Calculated properties

Crystal & Space group & System & Method & Remark & Result \\
\hline
Hf$_{3}$Pt$_{5}$ & Pbam & - & GGA-PBEsol & - & formation energy per atom -1.03 eV atom⁻¹ \\
Cs$_{2}$MnF$_{6}$ & P$\bar{3}$m1 & ε$_{biax}$ = +2% in the (0001) plane & PBEsol+DMFT & - & largest local d moment surviving at long times in the paramagnet 2.967 μB; max. d-shell μ$_{inst}$ 3.119 μB \\
LiFeI$_{4}$ & P2/m & - & r2SCAN+rVV10 & - & maximum local spin moment 3.791 μB \\
YTiTaO6 & P42nm & - & GGA-PBEsol & - & calculated VBM–CBM gap 2.26 eV \\
NiSeO$_{4}$ & Cmcm & - & PBEsol+U & not the ground state & maximum local spin moment 1.783 μB \\
KLaHf$_{2}$O$_{6}$ & Amm2 & Amm2 symmetry before relaxation & LAK & doubtful: it includes the strain energy of another functional's geometry & formation energy per atom -3.69 eV atom⁻¹ \\
Ni3O4 & Cmmm & +3% biaxial strain in the (001) plane & r²SCAN & - & DOS near E$_{F}$ (about ±0.2 eV) 0.713 states/eV per atom; E$_{strained}$ − E$_{unstrained}$ 11.79 meV per atom; mean in-plane stress σ$_{∥}$ (positive = tensile) 6.968 GPa \\
Al$_{3}$Cu$_{4}$ & I4/mmm & - & r²SCAN & - & V/N 12.8 Å3/atom \\
Sc$_{3}$Ni$_{2}$Al & P4/mmm & - & r²SCAN & - & DOS near E$_{F}$ (about ±0.2 eV) 0.618 states/eV per atom \\
CoAu$_{2}$SnIn & P3m1 & AFM stacking of FM (10$\bar{1}$0) layers & GGA-PBEsol & - & theoretical density 12.18 g/cc; mean distance to the closest neighbouring atom 2.658 angstrom \\
Hf$_{3}$Mn$_{2}$Pd & P4/mmm & ε$_{biax}$ = +2% in the (110) plane & GGA-PBEsol & - & V/N 16.4 Å3/atom \\
Y$_{2}$C electride & R$\bar{3}$m & ε$_{biax}$ = +0.75% in the (10$\bar{1}$0) plane & SCAN & - & DOS near E$_{F}$ (about ±0.2 eV) 0.778 states/eV per atom; mean Fermi velocity ⟨v$_{F}$⟩ 2.256 10⁵ m/s \\